formula  system  functional  remark  infrared intensity (per cell, summed over both in-plane directions) [km/mol]
α-cristobalite SiO2(101) with 4.9 single silanols per nm²  band of the Si-O stretch of OH bonded to Si (mixed with the motion of the slab's own bonds; 2 modes per cell) at the reacting site after the step O-H* + Si(nPr)Cl3 → O-Si(nPr)Cl2* + HCl, 1.6 nm² cell  DFT (PBEsol)  not checked against measurements; the product may have lower forms; rough, from few k-points  110